MACE-MPA-0 (machine-learned potential) predicts that Au2AgSn3 (P-3m1) has a heat of formation of -0.13 eV/atom.
r²SCAN+D3(BJ) predicts that Sn4S3Se4Te (P3m1) has a heat of formation of -0.16 eV/atom.
PET-OMat-S (machine-learned potential) gives Mo3Cr3Ge2 (R32) a heat of formation of -0.07 eV/atom.
r²SCAN predicts that ZrSnTe4 (P3m1) (remark: doubtful: it includes the strain energy of another functional's geometry) has a heat of formation of -0.59 eV/atom.
GGA-PBE predicts that LaYNb2O8 (C2) has a heat of formation of -3.20 eV/atom.
RPBE gives ordered RuGe0.25Si0.75 (Pm) a heat of formation of -0.41 eV/atom.
GGA-PBE gives ordered HfGe0.5Si0.5O4 (I-4) a heat of formation of -2.86 eV/atom.
GGA-PBE gives TiRu2Ag (P4/mmm) (remark: doubtful: it includes the strain energy of another functional's geometry) a heat of formation of 0.04 eV/atom.
LDA predicts that ordered AlSe0.5S0.5 (Pmn2_1) (remark: doubtful: it includes the strain energy of another functional's geometry) has a heat of formation of -0.75 eV/atom.
GGA-PBE gives lutetium tantalate (I4_1/amd) (remark: doubtful: it includes the strain energy of another functional's geometry) a heat of formation of -3.05 eV/atom.
PET-MAD-S 1.6 (machine-learned potential) gives HfPtSi (F-43m) a heat of formation of -1.09 eV/atom.
PET-OMAD-S (machine-learned potential) predicts that AlBAs2 (P-3m1) (remark: doubtful: it includes the strain energy of another functional's geometry) has a heat of formation of 0.18 eV/atom.
PBE+U predicts that Cu4CoO3 (Ima2) has a heat of formation of -0.61 eV/atom.
GGA-PBE gives B2 LaMg a heat of formation of -0.12 eV/atom. In experiments on it, the formation enthalpy is -24.3 kJ/mol (298 K).
MACE-MPA-0 (machine-learned potential) gives SrInPb (Pnma) a heat of formation of -0.41 eV/atom.
GGA-PBEsol predicts that ZnGaAlSe4 (I-4) has a heat of formation of -0.70 eV/atom.